DFT-PBEsol gives the solute Ge on the (111) surface of Cu (space group Fm-3m) (unreconstructed, with the A step (close-packed, with a square microfacet), on the vicinal (557) surface with terraces 12.4 Å wide, one Ge per 7.6 Å of step, with Ge as an adatom on the terrace, in an hcp hollow) a perpendicular distance d_⊥ above the bulk-terminated terrace of 1.79 Å and a shortest germanium-copper distance of 2.36 Å.